Formula, Symmetry, System, Functional, Remark, Result
CuCoS2, P21/m, -, SevenNet-0 (machine-learned potential), -, ΔHf -0.29 eV atom⁻¹
Sr2Pb (001), "Pnma, No. 62", d_slab = 10.1 Å, HSE, -, calculated minimum direct band gap 0.326 eV
Ba2Cu6P3 (10-10), "P-62m, No. 189", d_slab = 6.7 Å, SevenNet-0 (machine-learned potential), -, E_surf 0.40 J/m²
La5Pd2Ga, "Fmmm, No. 69", "neutral missing Ga atom, 32-atom cell, chemical potentials of the pure elements", PET-MAD-S 1.6 (machine-learned potential), -, E_f 2.14 eV
InAl2, "P-3m1, No. 164", -, GGA-PBEsol, -, volume per atom 19.5 A^3/atom
Ir4Rh4Zn4Al3In, P-42m, -, r²SCAN, -, ΔHf -0.64 eV atom⁻¹
Rb2LaBiS4, P2/m, "neutral S vacancy (next to 1 Bi and 2 La), 32-atom cell", WC, doubtful, calculated max. energy gap near EF 1.137 eV
YScB4, "P6/mmm, No. 191", "Zr-on-Y substitution, 1/9 substitution", vdW-DF3-opt2, -, substitution energy E_sub -1.02 eV
HfZrS2Se2, "Pm, No. 6", "two-dimensional structure, 2 monolayers", HISS, -, calculated E_gap 1.75 eV
IrCu3Al6, -, "slab cut parallel to the (11-20) plane, thickness ≈ 8 Å, Ti substituted for the outermost Al", GGA-PBEsol, -, average distance from each atom to its closest neighbor 2.461 Å; out-of-plane distance between the outermost atoms 6.566 Å; substituent–host NN distance in the slab 2.433 Å
Hf2TaIr, "P4/mmm, No. 123", -, r2SCAN+SOC, -, N(E) within ~0.4 eV of EF 0.789 states/eV per atom
Co2Al3Si, Fd-3m, "neutral Al-on-Si antisite, 24-atom cell, from the pure elements", PET-MAD-S 1.6 (machine-learned potential), -, E_f 0.13 eV